Computed values

r2SCAN+U+rVV10 predicts that TlPbFeBr5 in C2/c, No. 15 has a V/N of 35.0 Å^3/atom.
r2SCAN+U gives PuP2O7 in Pa-3, No. 205 a V/N of 17.2 Å^3/atom.
r2SCAN gives Ca2PdZn3 in R-3m, No. 166 a V/N of 19.1 Å^3/atom.
r2SCAN gives CaFeRuGe2 in I-4m2, No. 119 a V/N of 17.4 Å^3/atom.
r2SCAN+rVV10 predicts that Rb3LaEr2Te6 in C2/m, No. 12 has a V/N of 37.5 Å^3/atom.
r2SCAN gives La2YMg in P4mm a V/N of 33.5 Å^3/atom.
r2SCAN+rVV10 gives Cs2RbScCl6 in Fm-3m, No. 225 a V/N of 33.5 Å^3/atom.
r2SCAN gives Nb3W2Mo3 in Immm a V/N of 16.4 Å^3/atom.